transition-state theory on rev-vdW-DF2//r2SCAN+rVV10 gives the etch step (*Si)GeH2F + HF(g) → *SiH + GeH2F2(g) (HF breaking the last Ge-Si back bond) on Si(111) terminated with one H per outermost Si atom (1.15 nm² cell) (remark: r2SCAN+rVV10 missed its lab check on barriers) a log10 of the rate of passing over the activation barrier in s⁻¹ per available site, gas reactant at 1 Torr, 25 °C of -18.7, a log10 of the rate of passing over the activation barrier in s⁻¹ per available site, gas reactant at 1 Torr, 250 °C of -9.6, a log10 of the rate of passing over the activation barrier in s⁻¹ per available site, gas reactant at 1 Torr, 600 °C of -4.6, a log10(k/s⁻¹) from the adsorbed state at 25 °C of -14.8, a log10(k/s⁻¹) from the adsorbed state at 250 °C of -3.3 and a log10(k/s⁻¹) from the adsorbed state at 600 °C of 2.8.